PET-OMat-S (machine-learned potential) run on tetragonal NdFe₄Al₈ (I4/mmm, no. 139), neutral iron-on-aluminum antisite defect (14-fold site), 26-atom cell, from the pure elements finished: formation energy = 0.73 eV
PBEsol+SOC run on TiTaMoRu (F-43m), neutral Ru-on-Ti antisite, 32-atom cell, from the pure elements finished: formation energy = 1.15 eV